When ZrTaW2C4 [P21/m] is calculated with HSE (remark: doubtful: it includes the strain energy of another functional's geometry), the energy of formation is -0.36 eV/atom.

We ran PET-MAD-S 1.6 (machine-learned potential) on Y2InN [Cmcm] (remark: without LO-TO splitting) and found that its top optical phonon is 366 cm-1.

We ran r²SCAN on YMnAu4 [P4/mmm] and found that its lattice constant a is 3.579 Å, its lattice constant c is 8.873 Å, its density is 13.62 g/cm³, its mean distance to the nearest neighbour is 2.826 Å and its shortest distance between two atoms is 2.740 Å.

When a (11-20) thin film of Sc4Pt2CuZn (parent-cubic {110} orientation, thickness of about 9 Å, with replacement of the outermost copper by iron) is calculated with WC, the density of states within about 0.2 eV of the Fermi level is 0.793 states/eV per atom.

When the (010) face of Au2SnBi2 [P21/m] (t_film = 8.6 Å) is calculated with GGA-PBEsol, the work function is 4.14 eV.

When the Cd_{Te}⁰ defect (site 3 of 6) in MgCd2Zn3Te6 [Pmm2] (24-atom host supercell, chemical potentials taken from the elemental phases) is calculated with GGA-PBEsol, the defect formation energy is 3.12 eV.

We ran BLYP on Ca substituting for Ta in Ba2LaTaO6 [R-3] (1 in 4) (remark: doubtful: it includes the strain energy of another functional's geometry) and found that its substitution energy is 8.01 eV.

When P substituting for Te (site 1 of 4) in PtSTe [Pm] (1 in 8) is calculated with r2SCAN+SOC (remark: doubtful: it includes the strain energy of another functional's geometry), the substitution energy is 0.19 eV.

When Cu2CoSiO5 [C2/m] is calculated with r²SCAN, the lattice constant a is 9.454 Å, the lattice constant b is 6.215 Å and the lattice constant c is 7.912 Å.

When the (010) face of ordered PbS0.25Se0.75 [C2/m] (t_film = 10.7 Å) is calculated with PET-MAD-S 1.6 (machine-learned potential), the surface energy is 0.45 J/m2.

We ran HISS on the (100) face of K2CdCl4 [C2/m] (t_film = 22.9 Å) and found that its ionization energy is 7.46 eV.

When a neutral Ga vacancy (site 3 of 6) in Ga6AlSb7 [P1] (28-atom cell, from the pure elements) is calculated with GGA-PBEsol, the defect formation energy is 2.01 eV.

When the V_{Pt}⁰ defect in Ca2PtPdSn4 [Amm2] (32-site supercell) is calculated with HISS, the density of states within about 0.4 eV of the Fermi level is 0.289 states/eV per atom.

We ran GGA-PBEsol on FeCo4Ni3 [Pm] and found that its volume is 10.5 Å³/atom.

We ran GGA-PBEsol on the V_{Ru}⁰ defect (next to 8 Al, 1 Ni and 5 Ru) in Ru3CoNi2Al6 [Amm2] (24-site supercell) and found that its density of states within about 0.4 eV of the Fermi level is 0.390 states/eV per atom.

When ScHf2N3 [P-3m1] is calculated with r²SCAN, the lattice constant a is 3.193 Å and the lattice constant c is 7.817 Å.

We ran mBJ on a neutral Ta-on-Al antisite in AlTiTaO6 [P42nm] (36-atom cell) and found that its computed widest gap near the Fermi level is 2.322 eV and its computed gap between filled and empty levels is 0.757 eV.

We ran GGA-PBEsol on the (110) face of TiVO4 [Pmma] (t_film = 6.6 Å) and found that its density of states within about 0.2 eV of the Fermi level is 0.297 states/eV per atom, its spin polarisation near the Fermi level is 87.22 % and its largest spin moment on one atom is 1.224 μB.

When the (010) surface of CrSi2 [Fddd] (9.5 Å film) is calculated with PET-OMat-S (machine-learned potential), the surface energy is 1.99 J/m2.

When SrLa2Ag2Al7 [C2/m] is calculated with HSE, the density of states within about 0.4 eV of the Fermi level is 0.369 states/eV per atom.

When ordered Ga0.25Al0.75P0.5As0.5 [Amm2] is calculated with GGA-PBEsol, the transverse speed of sound in a polycrystal is 3.538 km/s and the elastic Debye temperature is 421.0 K.

When the (001) surface of Nb2WMo8 [C2/m] (13.6 Å film) is calculated with r2SCAN+rVV10, the computed band gap is 0.00 eV.

When the Ta_{i}⁰ defect in TaPt2SSe5 [P3m1] (36-atom host supercell, chemical potentials taken from the elemental phases) is calculated with HSE06+D3(BJ) (remark: doubtful: it includes the strain energy of another functional's geometry), the defect formation energy is 0.32 eV.

When ordered Cd0.25Zn0.75Se0.75Te0.25 [R3m] is calculated with GGA-PBEsol, the volume is 25.2 Å³/atom.